DFT results

When Ca4SeSF4 (space group Cmmm, #65) is calculated with RPA@r2SCAN, the formation energy per atom is -3.38 eV/atom. We ran LAK on InAl2BAs4 (space group R3m, #160) (remark: doubtful: it includes the strain energy of another functional's geometry) and found that its formation energy per atom is -0.19 eV/atom. When the barium magnesium zinc sulfide Ba6MgZnS8 (space group R32, #155) is calculated with DFT-PBEsol, the formation energy per atom is -1.86 eV/atom. We ran DFT-r2SCAN on In3Al4P4Bi3 (space group R3m, #160) and found that its formation energy per atom is -0.22 eV/atom. We ran DFT-HSE06 on Cs2SnClBr5 (space group I4mm, #107) and found that its formation energy per atom is -1.46 eV/atom. We ran mBEEF on Pb2CdS2Se (space group Cm, #8) and found that its formation energy per atom is -0.56 eV/atom. When In6SeS3 (space group Pm, #6) is calculated with DFT-PBEsol, the formation energy per atom is -0.39 eV/atom. When the cadmium mercury zinc selenide Cd2Hg2ZnSe5 (space group R3m, #160) is calculated with DFT-PBEsol, the formation energy per atom is -0.43 eV/atom. When the indium gallium antimonide InGa2Sb3 (space group C222, #21) is calculated with DFT-PBEsol, the formation energy per atom is -0.09 eV/atom. We ran DFT (LDA) on the tantalum selenide Ta3Se (space group Pm-3n, #223) and found that its formation energy per atom is -0.03 eV/atom. When Sc3CuO (space group Pm-3m) is calculated with DFT-HSE06, the formation energy per atom is -1.32 eV/atom. When V4RhAu3 (space group I4/mmm) is calculated with AM05 (remark: doubtful: it includes the strain energy of another functional's geometry), the formation energy per atom is -0.09 eV/atom. When the lithium sodium niobium selenide Li2NaNbSe4 (space group I-42m, #121) is calculated with SevenNet-0 (machine-learned potential), the formation energy per atom is -0.96 eV/atom. We ran PET-OMat-S (machine-learned potential) on In2Ga4P3As3 (space group P3m1, #156) and found that its formation energy per atom is -0.29 eV/atom. When the magnesium cadmium zinc oxide Mg2CdZn2O5 (space group Imm2, #44) is calculated with r2SCAN+D3(BJ), the formation energy per atom is -2.03 eV/atom. We ran DFT (LDA) on TaGaAs (space group P4/nmm) and found that its formation energy per atom is -0.41 eV/atom. When Zr2Pt2GeSi (space group R3m, #160) is calculated with PET-OMat-S (machine-learned potential), the formation energy per atom is -1.02 eV/atom. We ran N12 on ScCuSTe (space group C2/m, #12) and found that its formation energy per atom is -0.96 eV/atom. When the silver manganese lead telluride Ag2MnPbTe4 (space group I-42m, #121) is calculated with WC, the formation energy per atom is 0.04 eV/atom. When Tl2GeClBr3 (space group Immm, #71) is calculated with DFT-PBEsol, the formation energy per atom is -0.83 eV/atom. When the Ti-Cr compound Ti3Cr2 (space group R-3m, #166) is calculated with SevenNet-0 (machine-learned potential) (remark: doubtful: it relaxed to a cell whose proportions differ from the given one's by over 8%), the formation energy per atom is -0.06 eV/atom. We ran DFT (LDA) on PbCd3SSe3 (space group Pmm2, #25) and found that its formation energy per atom is -0.45 eV/atom. When the Ta-Mn-V-Pt compound Ta2MnVPt4 (space group Cmmm, #65) is calculated with SevenNet-l3i5 (machine-learned potential), the formation energy per atom is -0.58 eV/atom. When the Ba-Cd compound BaCd2 (space group P6/mmm, #191) is calculated with optB88-vdW, the formation energy per atom is -0.40 eV/atom.